Computed values

Mg2SnS4 (Fd-3m); r2SCAN+rVV10; mass density: 3.34 g/cm3; ΔE vs. competing phases: 42 meV atom⁻¹; cohesive energy: 3.91 eV atom⁻¹; vs experiment: Mg2SnS4 (orthorhombic, Pnma): density = 3.237 g/cm³ (single crystal, calculated from X-ray cell)
VW4O12 (Immm); r2SCAN; mass density: 7.79 g/cm3; ΔE vs. competing phases: 94 meV atom⁻¹; cohesive energy: 6.40 eV atom⁻¹; Fermi-level density of states: 0.22 per eV per atom
Ba4IrO6 (R-3c); r2SCAN; mass density: 7.25 g/cm3; ΔE vs. competing phases: -9 meV atom⁻¹; cohesive energy: 5.32 eV atom⁻¹
BiMg16Si7O31F (Cm); r2SCAN0; mass density: 4.00 g/cm3; ΔE vs. competing phases: 118 meV atom⁻¹
Tl2HfO3 (Cmcm); PBEsol; mass density: 9.66 g/cm3; ΔE vs. competing phases: 145 meV atom⁻¹
Ta2WMo2O14 (P-1); r2SCAN+rVV10; mass density: 6.04 g/cm3; ΔE vs. competing phases: 25 meV atom⁻¹; cohesive energy: 6.55 eV atom⁻¹
KCuIn2S4 (I-42m); PBEsol; mass density: 3.81 g/cm3; ΔE vs. competing phases: 130 meV atom⁻¹
CoSn4 (Ccce); r2SCAN; mass density: 7.92 g/cm3; ΔE vs. competing phases: 87 meV atom⁻¹; cohesive energy: 3.47 eV atom⁻¹; Fermi-level density of states: 0.38 per eV per atom